First-principles data

Formula, Space group, System, Functional, Remark, Result
PuTe2, P4/nmm, "neutral Te vacancy (8-fold site), 24-atom cell", HSE06, doubtful, net spin moment of the cell 39.74 μB
orthorhombic calcium zirconate, -, "substitutional tantalum impurity at the calcium site, 12.5% Ta", AM05, -, net spin moment of the cell 0.999 μB; largest spin moment on one atom 0.510 μB
barium zinc oxide (Ba2ZnO3), "C2/c, monoclinic", "substitutional arsenic impurity at the oxygen site (site 1 of 4), 1 in 12", LDA+U, "doubtful: the moment doesn't fit the electron count, so bands are partly filled on this k-mesh", net spin moment of the cell 0.501 μB; largest spin moment on one atom 0.151 μB
silver iron zirconium fluoride (AgFeZr2F11), "C2/m, monoclinic", "substitutional tantalum impurity at the zirconium site, 1 in 4", PBEsol, -, net spin moment of the cell 7 μB; largest spin moment on one atom 3.354 μB
rubidium magnesium iridium chloride (RbMgIrCl6), "P312, trigonal", "neutral hydrogen interstitial defect, 27-atom cell", LDA, -, net spin moment of the cell 1 μB; largest spin moment on one atom 0.453 μB
rubidium sodium sulfide (RbNaS), "P4/nmm, tetragonal", "substitutional zinc impurity at the sodium site, 1 in 8", r2SCAN, doubtful, net spin moment of the cell 0.111 μB; largest spin moment on one atom 0.007 μB
LiTl2SbCl6, "C2/m, monoclinic", "substitutional tin impurity at the antimony site, 1 in 4", vdW-DF2, -, net spin moment of the cell 1.003 μB; largest spin moment on one atom 0.303 μB
GaAl4BN6, "P3, trigonal", "neutral gallium vacancy, 72-atom cell", rMGGAC, -, net spin moment of the cell 3 μB; largest spin moment on one atom 0.559 μB
W3MoS5Te3, "P3m1, trigonal", "substitutional scandium impurity at the tungsten site (site 1 of 3), 1 in 9", LDA, doubtful, net spin moment of the cell 0.011 μB; largest spin moment on one atom 0.002 μB
rubidium indium tungsten oxide (RbInW2O8), "P-3m1, trigonal", "substitutional phosphorus impurity at the oxygen site (1-fold site), 12.5% P", WC, -, net spin moment of the cell 1 μB; largest spin moment on one atom 0.274 μB
In3Ga3P4As2, "Pmm2, orthorhombic", "neutral indium vacancy (next to 4 P), 24-atom cell", r2SCAN, "doubtful: the moment doesn't fit the electron count, so bands are partly filled on this k-mesh", net spin moment of the cell 2.417 μB; largest spin moment on one atom 0.356 μB
In5Ga3P5Sb3, "P1, triclinic", "substitutional ruthenium impurity at the gallium site (site 2 of 3), 1 in 6", SCAN0, doubtful, net spin moment of the cell 0.500 μB; largest spin moment on one atom 0.250 μB
orthorhombic BaSi2, Pnma, "Mn substituting for Si (site 2 of 3), 1 in 16", r2SCAN, -, net spin moment of the cell 5 μB; largest spin moment on one atom 4.044 μB
sodium strontium vanadium fluoride (NaSrVF6), "P312, trigonal", "neutral native strontium interstitial, 27-atom cell", r2SCAN, -, net spin moment of the cell 8 μB; largest spin moment on one atom 2.195 μB
RaMg2S3, Immm, "Bi substituting for S (6-fold site), 1 in 27", optB88-vdW, -, net spin moment of the cell 0.999 μB; largest spin moment on one atom 0.459 μB
AlB4N5, "I-4, tetragonal", "substitutional lead impurity at the aluminum site, 1 in 4", mBJ, -, net spin moment of the cell 1 μB; largest spin moment on one atom 0.180 μB